monoclinic As2OSe2 in C2/m by MACE-MPA-0+D3(BJ) (machine-learned potential) => ω_max(Γ) of the simulation cell 572.1 cm⁻¹
tetragonal ordered Si0.1Ge0.9 in I-4m2, +1.6% uniaxial strain parallel to [110] by GGA-PBEsol => volume per atom 22.7 Å³ per atom
Sc4InC2S in P-6m2 by r²SCAN => electrical resistivity at 300 K 37.2 uOhm cm
AuAlS2 in R-3m by HSE => volume per atom 19.4 Å³ per atom